First-principles data

Compound  Symmetry  Case  experiment  Theory  Remark  Specific surface energy [J/m²]
L12 PtNi3  Pm-3m  (111) surface, 10.6 Å film  -  LDA  doubtful: it includes the strain energy of another functional's geometry  2.3
(110)-oriented elemental tantalum surface  Im-3m  13.9 Å thick  Ta (Im-3m): mean surface energy = 2.5 J/m² (solid-vapor, at the melting point)  PET-OMat-S (machine-learned potential)  -  2.2
(11-20)-oriented InBP2 surface  R3m  5.5 Å thick  -  PBE  -  0.1
CoNiSi2  Pmm2  (110) surface, 6.5 Å film  -  PBEsol  -  1.5
PtNiSi2  P4mm  (110) surface, 6.9 Å film  -  PET-OMat-S (machine-learned potential)  -  0.7
B2 NiAl  Pm-3m  (110) surface, 10.2 Å film  -  PBEsol  doubtful: it includes the strain energy of another functional's geometry  1.9
(010)-oriented WMo3 surface  Immm  4.4 Å thick  -  LDA  doubtful: it includes the strain energy of another functional's geometry  3.2
(100)-oriented magnesium metasilicate surface  C2/m  15.5 Å thick  -  rigid-ion Morse (force field)  -  1.2
(001)-oriented dinickel silicide surface  Pnma  14.0 Å thick  -  PBEsol  -  2.3
BN  F-43m  (110) surface, 5.1 Å film  -  r²SCAN  doubtful: it includes the strain energy of another functional's geometry  2.8
(001)-oriented HfVO4 surface  P2_1/c  5.1 Å thick  -  PET-OMat-S (machine-learned potential)  -  1.0
(11-20)-oriented TlYS2 surface  R-3m  4.0 Å thick  -  vdW-DF-C09  -  0.8
(001)-oriented chromium diantimonide surface  Pnnm  6.3 Å thick  -  MACE-MPA-0 (machine-learned potential)  -  0.7
Cd2Zn2S3Te  P3m1  (11-20) surface, 4.0 Å film  -  PBEsol  -  0.2
(100)-oriented FeCoPt surface  Imm2  3.9 Å thick  -  EAM (force field)  -  2.7
(11-20)-oriented GaAl3As4 surface  R3m  8.0 Å thick  -  MACE-MPA-0 (machine-learned potential)  -  0.6
(010)-oriented CoNiRu surface  Imm2  5.3 Å thick  -  PET-OMat-S (machine-learned potential)  -  2.6
Al4C2Si  R-3m  (11-20) surface, 7.1 Å film  -  r²SCAN  doubtful: it includes the strain energy of another functional's geometry  1.2
(010)-oriented Nb3CN2 surface  Immm  6.6 Å thick  -  PBEsol  doubtful: it includes the strain energy of another functional's geometry  1.6
(11-20)-oriented NbMoN2 surface  P6_3/mmc  5.8 Å thick  -  MACE-MPA-0 (machine-learned potential)  -  1.9
(100)-oriented rutile hafnium(IV) oxide surface  P4_2/mnm  7.2 Å thick  -  PBE  doubtful: it includes the strain energy of another functional's geometry  1.3
(100)-oriented zirconium silicon telluride surface  P4/nmm  5.5 Å thick  -  PET-MAD-S 1.6 (machine-learned potential)  -  1.5
Al3Zn  Pm-3m  (111) surface, 11.6 Å film  -  LDA  doubtful: it includes the strain energy of another functional's geometry  1.0
D022 VAl3  I4/mmm  (100) surface, 7.5 Å film  -  LDA  doubtful: it includes the strain energy of another functional's geometry  2.2
(110)-oriented rock-salt stannous selenide surface  Fm-3m  4.2 Å thick  -  SCAN  doubtful: it includes the strain energy of another functional's geometry  0.1
VMnC  I-4m2  (100) surface, 3.9 Å film  -  PW91  doubtful: it includes the strain energy of another functional's geometry  2.0
Sr2TiSnO6  I4/m  (100) surface, 8.5 Å film  -  rigid-ion Morse (force field)  doubtful  1.7
(11-20)-oriented wurtzite indium mononitride surface  P6_3mc  5.2 Å thick  -  PET-OMat-S (machine-learned potential)  -  1.3
(11-20)-oriented PtSeTe surface  P3m1  7.8 Å thick  -  PET-MAD-S 1.6 (machine-learned potential)  -  1.0
(101)-oriented cadmium indium selenide surface  I-42m  10.6 Å thick  -  PBE  -  0.4
Ga3AsSb2  I-4m2  (100) surface, 6.3 Å film  -  PBE+D3(BJ)  doubtful: it includes the strain energy of another functional's geometry  0.7
(11-20)-oriented Mg2Zn2S3Se surface  P3m1  9.8 Å thick  -  WC  -  0.6